DFT results

GGA-PBEsol predicts that the (010) facet of Sc4AsTe4 (C2/m) (4.0 Å thin film) has a DOS within ~0.2 eV of EF of 0.580 states/eV per atom. HISS gives the (010) facet of P4N6O (Pnnm) (10.3 Å thin film) an EA of 3.59 eV. HSE06 hybrid DFT predicts that HfNbN2 (Pbcm) has a calculated band-gap energy of 0.00 eV. r²SCAN+rVV10+SOC gives a neutral Te vacancy defect (site 1 of 6) in Cd4Hg3SeTe6 (P1) (28-atom cell, chemical potentials of the pure elements) (remark: doubtful: it includes the strain energy of another functional's geometry) a defect formation enthalpy ΔHf of 2.07 eV. r2SCAN meta-GGA predicts that SrSc2In3 (P4/mmm) has a unit-cell edge length a of 3.685 Å and a c of 11.31 Å. HSEsol gives MgSc2MnO6 (R-3) a net magnetic moment μ of 0.30 μB per atom. HSE06 hybrid DFT predicts that Sn4Ge4SeSTe6 (Pm) has a calculated band-gap energy of 0.43 eV. HISS gives a neutral Si vacancy defect (site 2 of 3) in Ca2TaPt3Si4 (P-4m2) (40 atoms/cell) a DOS within ~0.4 eV of EF of 0.344 states/eV per atom. HSE06 hybrid DFT predicts that the (100) facet of alpha-WB (I41/amd) (6.2 Å thin film) has a DOS within ~0.2 eV of EF of 0.355 states/eV per atom. HSE06 hybrid DFT gives the (001) surface of AlBiS2 (P2/c) (11.8 Å film) a DOS within ~0.2 eV of EF of 0.140 states/eV per atom. PBEsol+D3(BJ) gives chalcopyrite CuAlTe2 a calculated maximum bandgap in the neighbourhood of the Fermi energy of 1.092 eV and a calculated HOMO-LUMO energy gap ΔEHL of 1.092 eV. As measured, it has a band gap of 2.06 eV (approximate). HISS predicts that the (110) facet of HfTi3C2N2 (P4mm) (6.5 Å thin film) (remark: doubtful: it includes the strain energy of another functional's geometry) has a surface formation energy of 1.51 J/m^2. SevenNet-l3i5 (machine-learned potential) gives Mn substituting for Pt in CoPt3 (Pm-3m) (1 in 24) a substitution energy of -0.41 eV. HSE06 hybrid DFT gives substitutional Li on the W site in WAl5 (P6322) (on 1 of 8 sublattice sites) a DOS within ~0.4 eV of EF of 0.194 states/eV per atom. r²SCAN+rVV10 gives substitutional Au on the Cu site in AgCuF6 (R-3) (on 1 of 4 sublattice sites) a M_tot per cell of 2 μ_B and a maximum site-projected spin moment of 1.048 μ_B. WC predicts that the (11-20) surface of Ga2Al2BAs5 (R3m) (7.8 Å film) has an ionisation energy of 5.07 eV.